Computed values

r2SCAN+rVV10 predicts that Fr₂USe₃ in Cmcm has a calculated minimum vertical gap between the valence and conduction bands of 0.79 eV and a calculated E_g (with SOC) of 0.67 eV.
HSE predicts that Pb₃Pa₂Se₈ in C2/m has a calculated minimum vertical gap between the valence and conduction bands of 1.63 eV, a calculated E_g (with SOC) of 1.22 eV and a calculated smallest direct gap including spin–orbit coupling (SOC) of 1.22 eV.
HSE predicts that NaTl3Nb4O9(PO4)2 in Ama2 has a calculated minimum vertical gap between the valence and conduction bands of 3.73 eV, a calculated E_g (with SOC) of 3.72 eV and a calculated smallest direct gap including spin–orbit coupling (SOC) of 3.72 eV.
HSE gives CH3N5OZn in Pbcm a calculated minimum vertical gap between the valence and conduction bands of 4.89 eV and a calculated E_g (with SOC) of 4.89 eV.
HSE predicts that C₁₃H₁₆S₅ in P2₁ has a calculated minimum vertical gap between the valence and conduction bands of 2.85 eV and a calculated E_g (with SOC) of 2.83 eV.
HSE predicts that CaC₂ in Immm has a calculated minimum vertical gap between the valence and conduction bands of 3.78 eV and a calculated E_g (with SOC) of 3.78 eV.
r2SCAN+U gives Ce₃PuO₄Cl₄ in P4mm a calculated minimum vertical gap between the valence and conduction bands of 0.56 eV and a calculated E_g (with SOC) of 0.37 eV.
HSE predicts that Sr₄Rh₂HfO₉ in P321 has a calculated minimum vertical gap between the valence and conduction bands of 3.91 eV, a calculated E_g (with SOC) of 3.84 eV and a calculated smallest direct gap including spin–orbit coupling (SOC) of 3.84 eV.
HSE predicts that KInSiSe₂S in C2/m has a calculated minimum vertical gap between the valence and conduction bands of 2.20 eV and a calculated E_g (with SOC) of 2.01 eV.
HSE predicts that Ba₂HgBiAs in Cmc2₁ has a calculated minimum vertical gap between the valence and conduction bands of 0.06 eV and a calculated E_g (with SOC) of 0.00 eV.
GW (G₀W₀@r2SCAN) predicts that KF·2H₂O in Pmc2₁ has a calculated minimum vertical gap between the valence and conduction bands of 10.13 eV, a quasiparticle weight at the valence band maximum of 0.83 and a QP renormalization factor Z_CBM of 0.90.
r²SCAN gives Sr₂La₂MgTi₃O₁₂ in P2₁/c a calculated minimum vertical gap between the valence and conduction bands of 2.26 eV.
r2SCAN+rVV10 gives CsYMgS₃ in Cmcm a calculated minimum vertical gap between the valence and conduction bands of 3.34 eV.
HSE gives Rb₂PaNp₃O₁₂ in P1 a calculated minimum vertical gap between the valence and conduction bands of 3.19 eV.
HSE predicts that C13H9FO3 in P-1 has a calculated minimum vertical gap between the valence and conduction bands of 4.13 eV and a calculated E_g (with SOC) of 4.02 eV.
r2SCAN+rVV10 gives CsYTiSe₄ in P2₁/m a calculated minimum vertical gap between the valence and conduction bands of 2.00 eV.
r2SCAN+rVV10 predicts that Tl2ThBr6 in P21/c has a calculated minimum vertical gap between the valence and conduction bands of 3.97 eV and a calculated E_g (with SOC) of 3.74 eV.
HSE predicts that CaPdF₅ in Immm has a calculated minimum vertical gap between the valence and conduction bands of 2.45 eV.
HSE predicts that RbUH2Br8 in P-1 has a calculated minimum vertical gap between the valence and conduction bands of 2.81 eV.
HSE gives InGa₂I₃ in I4/mmm a calculated minimum vertical gap between the valence and conduction bands of 1.43 eV, a calculated E_g (with SOC) of 1.39 eV and a calculated smallest direct gap including spin–orbit coupling (SOC) of 1.39 eV.
HSE predicts that Na₄(AsO₄)(OH) in Pnma has a calculated minimum vertical gap between the valence and conduction bands of 5.51 eV and a calculated E_g (with SOC) of 5.49 eV.
HSE predicts that orthorhombic Ba2SiO4 in Pnma has a calculated minimum vertical gap between the valence and conduction bands of 6.42 eV and a calculated E_g (with SOC) of 6.42 eV.
HSE gives LiNpClF₄ in C2/m a calculated minimum vertical gap between the valence and conduction bands of 3.62 eV.
HSE gives AgGa₅Se₄S₄ in P-42m a calculated minimum vertical gap between the valence and conduction bands of 1.82 eV and a calculated E_g (with SOC) of 1.49 eV.